Rh(NO3)(H2O)5²⁺ (aq), octahedral, singlet, ligand bound by 1 O; ligand, in any protonation state: nitrate by ωB97M-V/SMD//B3LYP-D4 with no outer waters → intrinsic atomic orbital partial charge on rhodium 1.43 e, IAO charge on the NO3 ligand -0.63 e, average IAO charge per water ligand 0.24 e, net atomic charge of the most positive H from IAO population analysis 0.456 e
Al(N(CH3)2)Cl_ads → Al(N(CH3)2)_ads + Cl_ads on NiAl(100) (Al termination) by harmonic transition-state theory on rev-vdW-DF2 (remark: this method missed its lab check on barriers) → decadic logarithm of the forward rate coefficient in s⁻¹ at 200 °C 6.9, decadic logarithm of the forward rate coefficient in s⁻¹ at 300 °C 7.8, decadic logarithm of the forward rate coefficient in s⁻¹ at 400 °C 8.4, base-10 logarithm of the per-site reverse rate constant in s⁻¹ at 300 °C and unit coverages 7.7
HZO (HfZrO4) [Pc, monoclinic], O-site S (S_O), polar o-phase, alternating Hf/Zr (001) layers, q = -1, 3-coordinate O site, defect point group C1 by r2SCAN meta-GGA → ⟨d(S–Zr)⟩ over 2 Zr neighbors of the defect S 2.388 Å, net integrated spin magnetization 1 μ_B
Si0.5Ge0.5(100) surface with OH bound to the Si atom and H to the Ge atom of each dimer, on alternating sides of the row, O atom (bonded to 2 Si of the surface) of adsorbed atomic O, adsorbate coverage of 0.82 per nm² by r2SCAN+rVV10 (remark: one random arrangement of the alloy; a bond of the surface opens) → smallest r(O–Si) to a substrate atom 1.63 Å, max. O-Si bond length (adsorbate-substrate) 1.66 Å, height h above the top non-H atom of the adsorbate-free slab -1.6 Å
indium arsenide (InAs) [F-43m, cubic], under uniaxial tension along [221], all other stress components relaxed by RPBE → tensile stress (true) at 15% extension 7.19 GPa, tensile stress (true) at 17.5% extension 7.40 GPa, tensile stress (true) at 20% extension 7.12 GPa
orthorhombic germanium selenide, Ge-site Ta (Ta_Ge) by DD-RSH-CAM (remark: spin-orbit coupling matters here, and is left out; less sure for a partly filled d or f shell) → transition level ε(0/-) measured down from the CBM 0.23 eV
hydroxylated α-Al2O3(0001) with a bridging OH density of 15.3 nm⁻², band of the O-H stretch of OH bonded to two Al (one mode per cell) at the reacting site after the step O-SiMe3* + Al2Me6 → O-Al2Me5* + SiMe4 (earlier: SiMe3(NMe2) binds at O-H and loses NMe2 as HNMe2), A_cell = 1.4 nm² by r2SCAN+rVV10 (remark: the product may have lower forms) → average length of the bonds undergoing the stretching vibration 0.958 Å, axial component of the bond's Cartesian interatomic force constant 51.0 eV/Å²
the gas-phase oxygen transfer RhCl(PF3)2 + N2O → RhOCl(PF3)2 + N2 by ωB97M-V//ωB97X-D3(BJ) (remark: spin-contaminated) → Eckart tunnelling factor κ for the highest singlet-path TS at 100 °C 2.4, Eckart tunnelling factor κ for the highest singlet-path TS at 200 °C 1.7, Eckart tunnelling factor κ for the highest singlet-path TS at 300 °C 1.4, Eckart tunnelling factor κ for the highest singlet-path TS at 400 °C 1.3